Computed values

- Si(100) 2×1 with both atoms of every dimer bearing one H, and I in place of 6.8 H per nm², A = 1.18 nm² per surface cell: r2SCAN+rVV10 (remark: from a provisional projection) average back-bond ICOHP to Si before surface modification (bonds that stay intact, surface Si that receives 1 added I) -5.35 eV, avg. ICOHP (Si–Si back bonds, intact), after modification, surface Si bound to 1 added I -5.26 eV